formula & case & theory & remark & result \\
\hline
amorphous In-Zn oxide (In:Zn = 2:1) & O atom (bonded to 4 In; 3.10 Å from the defect) at interstitial H (charge -1; as H on metal; nearest metals In at 1.8 Å, In at 2.1 Å, In at 2.4 Å, Zn at 3.0 Å and Zn at 3.1 Å) & LAK on r2SCAN geometries & such values missed their lab check; a learned potential made the glass; usually not the lowest form at this charge & ¹⁷O C_Q 2.23 MHz \\
In-Ga-O in the amorphous phase (In:Ga at. ratio 1:5) & O atom (bonded to 1 In and 2 Ga; 3.20 Å from the defect) at interstitial H (charge -1; as a hydroxyl; nearest metals Ga at 2.6 Å, Ga at 2.7 Å, Ga at 2.8 Å, Ga at 2.9 Å and Ga at 3.0 Å) & r²SCAN & such values missed their lab check; a learned potential made the glass; metals trap two of the electrons, and in HSE06 such forms are almost never as stable as charge +1; includes a lasting rearrangement of the glass & ¹⁷O C_Q 6.03 MHz; asymmetry parameter η of the electric field gradient tensor 0.31 \\
Ga-Zn-O in the amorphous phase (Ga:Zn at. ratio 5:1) & O atom (bonded to 2 Ga; to 3 Ga without the defect; 3.70 Å from the defect) at interstitial H (charge -1; as a hydroxyl; nearest metals Ga at 2.4 Å, Ga at 2.5 Å, Ga at 2.5 Å, Ga at 2.6 Å and Zn at 2.6 Å) & LAK on r2SCAN geometries & such values missed their lab check; a learned potential made the glass; metals trap two of the electrons; includes a lasting rearrangement of the glass & ¹⁷O C_Q -6.00 MHz \\
amorphous In-Ga-Zn-O (In:Ga:Zn = 10:1:1) & O atom (bonded to 3 In; 3.73 Å from the defect) at an O vacancy holding two H (charge +2; as one H on metal and a hydroxyl; the missing O was bonded to 3 In and 1 Ga; nearest metals Ga at 1.8 Å, In at 2.2 Å, In at 2.5 Å, In at 2.8 Å and In at 3.6 Å) & r²SCAN & such values missed their lab check; a learned potential made the glass; includes a lasting rearrangement of the glass & ¹⁷O C_Q 5.75 MHz; asymmetry parameter η of the electric field gradient tensor 0.62 \\
amorphous Ga-Zn oxide (Ga:Zn = 2:1) & O atom (bonded to 1 Ga and 3 Zn; 3.51 Å from the defect) at interstitial H (charge +1; as a hydroxyl; nearest metals Ga at 2.4 Å, Zn at 2.5 Å, Ga at 2.6 Å, Ga at 3.0 Å and Ga at 3.1 Å) & LAK on r2SCAN geometries & such values missed their lab check; a learned potential made the glass; the sign means little, as η is near 1 & ¹⁷O C_Q 2.81 MHz \\
In-Ga-O in the amorphous phase (In:Ga at. ratio 1:2) & O atom (bonded to 2 In and 2 Ga at 1.90 to 2.36 Å), defect-free, melt-quenched sample 6 & HSE06 on r2SCAN geometries & such values missed their lab check; a learned potential made the glass & ¹⁷O C_Q 2.08 MHz \\
In-Zn-O in the amorphous phase (In:Zn at. ratio 1:2) & O atom (bonded to 3 In and 1 Zn; 3.40 Å from the defect) at an O vacancy with two H 4.3 Å away (charge 0; as two H on metals; the missing O was bonded to 4 In; the metals nearest to the vacant site are In at 2.2 Å, In at 2.7 Å, In at 2.7 Å, In at 2.9 Å and Zn at 3.0 Å) & r²SCAN & such values missed their lab check; a learned potential made the glass; includes a lasting rearrangement of the glass & ¹⁷O C_Q 2.21 MHz; asymmetry parameter η of the electric field gradient tensor 0.83 \\
amorphous In-Ga-Zn oxide (In:Ga:Zn = 1:4:1) & O atom (neighbours Ga at 1.91 Å (which has 4 O), Zn at 2.06 Å (3 O), Ga at 2.08 Å (5 O), In at 2.16 Å (5 O); 2.48 Å from the defect) at interstitial H (charge -1; as H on metal; nearest metals Zn at 1.6 Å, Ga at 1.8 Å, Ga at 2.4 Å, Ga at 2.8 Å and Ga at 2.9 Å) & HSE06 on r2SCAN geometries & such values missed their lab check; a learned potential made the glass; usually not the lowest form at this charge; includes a lasting rearrangement of the glass & ¹⁷O C_Q -1.94 MHz; asymmetry parameter η of the electric field gradient tensor 0.29 \\
amorphous In-Ga-Zn-O (In:Ga:Zn = 3:1:1) & O atom (neighbours In at 2.11 Å (which has 5 O), In at 2.13 Å (6 O), In at 2.24 Å (5 O), In at 2.45 Å (7 O); 2.63 Å from the defect) at interstitial H (charge -1; as H on metal; nearest metals Zn at 1.6 Å, In at 2.0 Å, In at 2.7 Å, Ga at 3.1 Å and In at 3.4 Å) & LAK on r2SCAN geometries & such values missed their lab check; a learned potential made the glass; usually not the lowest form at this charge & ¹⁷O C_Q 2.84 MHz; asymmetry parameter η of the electric field gradient tensor 0.77 \\
In-Zn-O in the amorphous phase (In:Zn at. ratio 1:5) & O atom (bonded to 5 Zn at 1.99 to 2.21 Å), defect-free, melt-quenched sample 4 & HSE06 on r2SCAN geometries & such values missed their lab check; a learned potential made the glass & ¹⁷O C_Q 1.79 MHz \\
amorphous In-Ga-Zn oxide (In:Ga:Zn = 1:2:1) & O atom (neighbours Ga at 1.81 Å (which has 4 O), Zn at 1.83 Å (3 O), Zn at 1.96 Å (4 O); 2.87 Å from the defect) at an O vacancy (charge +2; the missing O was bonded to 1 In, 1 Ga and 1 Zn; nearest metals Zn at 2.4 Å, Ga at 2.8 Å, In at 2.9 Å, Ga at 3.1 Å and Ga at 3.2 Å) & HSE06 on r2SCAN geometries & such values missed their lab check; a learned potential made the glass & ¹⁷O C_Q 5.73 MHz; asymmetry parameter η of the electric field gradient tensor 0.31 \\
amorphous In-Ga-Zn-O (In:Ga:Zn = 3:2:1) & O atom (bonded to 1 In, 1 Ga and 2 Zn at 1.87 to 2.16 Å), defect-free, melt-quenched sample 4 & r²SCAN & such values missed their lab check; a learned potential made the glass & ¹⁷O C_Q 2.59 MHz; asymmetry parameter η of the electric field gradient tensor 0.74 \\
In-Zn-O in the amorphous phase (In:Zn at. ratio 5:1) & O atom (bonded to 4 In; 3.86 Å from the defect) at interstitial H (charge -1; as a hydroxyl; nearest metals Zn at 2.2 Å, In at 2.4 Å, In at 2.5 Å, In at 2.7 Å and In at 3.1 Å) & LAK on r2SCAN geometries & such values missed their lab check; a learned potential made the glass; the structure isn't a minimum in HSE06; it may ionize in a larger cell; metals trap two of the electrons, and in HSE06 such forms are almost never as stable as charge +1; includes a lasting rearrangement of the glass; the sign means little, as η is near 1 & ¹⁷O C_Q 1.45 MHz \\
In-Ga-O in the amorphous phase (In:Ga at. ratio 2:1) & O atom (bonded to 1 In and 2 Ga at 1.84 to 2.25 Å), defect-free, melt-quenched sample 4 & r²SCAN & such values missed their lab check; a learned potential made the glass & ¹⁷O C_Q 4.78 MHz; asymmetry parameter η of the electric field gradient tensor 0.79 \\
amorphous In-Ga oxide (In:Ga = 1:1) & O atom (bonded to 1 In and 2 Ga; 2.86 Å from the defect) at interstitial H (charge -1; as a hydroxyl; nearest metals In at 2.4 Å, Ga at 2.6 Å, In at 2.8 Å, Ga at 3.1 Å and Ga at 3.3 Å) & LAK on r2SCAN geometries & such values missed their lab check; a learned potential made the glass; metals trap two of the electrons, and in HSE06 such forms are almost never as stable as charge +1 & ¹⁷O C_Q 3.41 MHz \\
InGaZnO4 (amorphous, low density, 4.75 g/cm³) & O atom (bonded to 2 In, 1 Ga and 1 Zn; 2.67 Å from the defect) at an O vacancy with one H 4.1 Å away (charge +1; as H on metal; the missing O was bonded to 2 Ga and 1 Zn; the metals nearest to the vacant site are Zn at 2.0 Å, Ga at 2.5 Å, Ga at 3.3 Å, In at 3.6 Å and In at 3.7 Å) & HSE06 on r2SCAN geometries & such values missed their lab check; a learned potential made the glass; includes a lasting rearrangement of the glass & ¹⁷O C_Q -3.24 MHz \\
a-Ga2O3 & O atom (bonded to 3 Ga; 2.06 Å from the defect) at an O vacancy (charge +2; the missing O was bonded to 3 Ga; nearest metals Ga at 1.6 Å, Ga at 2.5 Å, Ga at 2.7 Å, Ga at 3.2 Å and Ga at 3.3 Å) & HSE06 on r2SCAN geometries & such values missed their lab check; a learned potential made the glass & ¹⁷O C_Q 6.10 MHz \\
amorphous In-Ga-Zn oxide (In:Ga:Zn = 1:1:2) & O atom (bonded to 2 In and 2 Zn; 2.66 Å from the defect) at an O vacancy with one H 2.1 Å away (charge -1; as H on metal; the missing O was bonded to 1 Ga and 3 Zn; the metals nearest to the vacant site are Ga at 1.5 Å, Zn at 1.7 Å, Zn at 1.8 Å, Zn at 2.0 Å and Zn at 3.3 Å) & LAK on r2SCAN geometries & such values missed their lab check; a learned potential made the glass; it may ionize in a larger cell; metals trap two of the electrons, and in HSE06 such forms are almost never as stable as charge +1 & ¹⁷O C_Q 1.58 MHz \\
In-Zn-O in the amorphous phase (In:Zn at. ratio 1:3) & O atom (bonded to 3 In and 1 Zn at 2.08 to 2.35 Å), defect-free, melt-quenched sample 5 & r²SCAN & such values missed their lab check; a learned potential made the glass & ¹⁷O C_Q 2.10 MHz; asymmetry parameter η of the electric field gradient tensor 0.75 \\
amorphous In-Ga-Zn oxide (In:Ga:Zn = 2:3:1) & O atom (bonded to 1 In and 2 Ga; 3.38 Å from the defect) at interstitial H (charge -1; as H on metal; nearest metals In at 1.7 Å, Zn at 2.7 Å, Zn at 2.9 Å, Ga at 3.3 Å and Ga at 3.8 Å) & r²SCAN & such values missed their lab check; a learned potential made the glass; usually not the lowest form at this charge; includes a lasting rearrangement of the glass & ¹⁷O C_Q 6.07 MHz; asymmetry parameter η of the electric field gradient tensor 0.27 \\
amorphous In-Ga oxide (In:Ga = 3:1) & O atom (bonded to 4 In; 3.96 Å from the defect) at interstitial H (charge -1; as a hydroxyl; nearest metals In at 2.5 Å, In at 2.5 Å, In at 2.6 Å, In at 2.8 Å and In at 3.2 Å) & HSE06 on r2SCAN geometries & such values missed their lab check; a learned potential made the glass; metals trap two of the electrons, and in HSE06 such forms are almost never as stable as charge +1; includes a lasting rearrangement of the glass & ¹⁷O C_Q -2.26 MHz \\
amorphous In-Ga-Zn-O (In:Ga:Zn = 2:1:3) & O atom (bonded to 1 In and 3 Zn; 3.62 Å from the defect) at an O vacancy holding two H (charge 0; as two H on metals; the missing O was bonded to 3 In and 1 Zn; nearest metals In at 2.0 Å, Zn at 2.3 Å, In at 2.5 Å, In at 2.5 Å and Zn at 2.6 Å) & HSE06 on r2SCAN geometries & such values missed their lab check; a learned potential made the glass & ¹⁷O C_Q 2.97 MHz \\
amorphous Ga-Zn oxide (Ga:Zn = 1:1) & O atom (bonded to 3 Zn at 1.88 to 1.94 Å), defect-free, quenched sample 8 & HSE06 on r2SCAN geometries & such values missed their lab check; a learned potential made the glass & ¹⁷O C_Q 5.80 MHz \\
amorphous In-Ga-Zn-O (In:Ga:Zn = 5:1:6) & O atom (bonded to 1 Ga and 3 Zn at 1.82 to 2.09 Å), defect-free, melt-quenched sample 7 & HSE06 on r2SCAN geometries & such values missed their lab check; a learned potential made the glass & ¹⁷O C_Q -3.76 MHz \\
Ga-Zn-O in the amorphous phase (Ga:Zn at. ratio 1:2) & O atom (bonded to 1 Ga and 3 Zn; 3.30 Å from the defect) at an O vacancy with one H 2.6 Å away (charge -1; as H on metal; the missing O was bonded to 4 Zn; the metals nearest to the vacant site are Zn at 1.5 Å, Zn at 1.6 Å, Zn at 1.8 Å, Zn at 2.1 Å and Zn at 3.5 Å) & LAK on r2SCAN geometries & such values missed their lab check; a learned potential made the glass; metals trap two of the electrons, and in HSE06 such forms are almost never as stable as charge +1 & ¹⁷O C_Q -2.01 MHz \\
In-Zn-O in the amorphous phase (In:Zn at. ratio 1:1) & O atom (bonded to 1 In and 2 Zn; 2.63 Å from the defect) at an O vacancy with one H 2.2 Å away (charge -1; as H on metal; the missing O was bonded to 2 In and 1 Zn; the metals nearest to the vacant site are In at 1.6 Å, In at 1.8 Å, Zn at 2.3 Å, In at 3.2 Å and In at 3.3 Å) & HSE06 on r2SCAN geometries & such values missed their lab check; a learned potential made the glass; the structure isn't a minimum in HSE06; it may ionize in a larger cell; metals trap two of the electrons, and in HSE06 such forms are almost never as stable as charge +1 & ¹⁷O C_Q 4.20 MHz \\